Computed values

Q: What does GGA-PBEsol give for a (001)-oriented film of YZn3 (with a thickness of about 10 Å)?
A: The density of states within about 0.2 eV of the Fermi level is 0.685 states/eV per atom.

Q: What does r²SCAN give for the (001) surface of marcasite-type NiSe2 [Pnnm] (3.6 Å film)?
A: The density of states within about 0.2 eV of the Fermi level is 0.192 states/eV per atom.

Task: estimate the HSE result for the (3 1 1) surface of Po (polonium) [Pm-3m] (5.0 Å slab).
Answer: density of states within about 0.2 eV of the Fermi level 0.525 states/eV per atom

Task: estimate the HSE result for the (001) surface of BaPd4B [Pnma] (11.9 Å film).
Answer: density of states within about 0.2 eV of the Fermi level 0.180 states/eV per atom

Task: estimate the GGA-PBEsol result for the Co3Ir (11-20) surface [P-6m2] (6.4 Å slab).
Answer: density of states within about 0.2 eV of the Fermi level 1.309 states/eV per atom, spin polarisation near the Fermi level -42.95 % and largest spin moment on one atom 1.928 μB

Task: estimate the LDA result for the GaIn8Sn6 (10-11) surface [R-3] (13.6 Å slab).
Answer: density of states within about 0.2 eV of the Fermi level 0.440 states/eV per atom

Q: What does HSE03+SOC give for CuNi2Zr [I4/mmm]?
A: The density of states within about 0.2 eV of the Fermi level is 0.344 states/eV per atom and the mean Fermi velocity is 5.430 10⁵ m/s.

Q: What does GGA-PBEsol give for the CoFe5 (11-20) surface [P-3m1] (4.0 Å slab)?
A: The density of states within about 0.2 eV of the Fermi level is 0.996 states/eV per atom, the spin polarisation near the Fermi level is -52.53 % and the largest spin moment on one atom is 2.659 μB.

Q: What does HSE give for the AlW2 (11-20) surface [P-3m1] (8.9 Å slab)?
A: The density of states within about 0.2 eV of the Fermi level is 0.498 states/eV per atom.

Task: estimate the r²SCAN result for the AsCu3Se4 (1 1 0) surface [Pmn2_1] (10.1 Å slab).
Answer: density of states within about 0.2 eV of the Fermi level 0.562 states/eV per atom

Task: estimate the HSE result for the (11-20) surface of SrLaZn2Si2 [P-3m1] (8.4 Å film).
Answer: density of states within about 0.2 eV of the Fermi level 0.324 states/eV per atom

Q: What does GGA-PBEsol give for a (100)-oriented film of CoSn2 (cobalt distannide) (t ≈ 13 Å, outermost Sn atoms replaced with Zr)?
A: The density of states within about 0.2 eV of the Fermi level is 0.718 states/eV per atom.

Q: What does mBEEF give for the MoNb4 (1 1 0) surface [I4/m] (5.1 Å slab)?
A: The density of states within about 0.2 eV of the Fermi level is 1.210 states/eV per atom.

Task: estimate the r2SCAN+SOC result for the MoTa2 (1 1 0) surface [I4/mmm] (9.1 Å slab).
Answer: density of states within about 0.2 eV of the Fermi level 0.792 states/eV per atom

Q: What does optPBE-vdW give for SbSrY [I4/mmm]?
A: The density of states within about 0.2 eV of the Fermi level is 1.157 states/eV per atom.

Q: What does GGA-PBEsol give for the MnPt3 (0001) surface [P6_3/mmc] (4.5 Å slab)?
A: The density of states within about 0.2 eV of the Fermi level is 1.145 states/eV per atom, the spin polarisation near the Fermi level is 5.60 % and the largest spin moment on one atom is 4.013 μB.